[HSE06 hybrid DFT] regular Si-O bond near the interface of monoclinic HfO2(001) on amorphous SiO2, 0.6 Å into the amorphous SiO2 from interface 1, total charge 0, reaction: Si-O + a free H atom → Si• + H-O (remark: one path at one site in one model; the bonds that change differ from those named; the path may cross electronic states; not checked against measurements): ETS relative to the isolated neutral site and a free H atom = 0.60 eV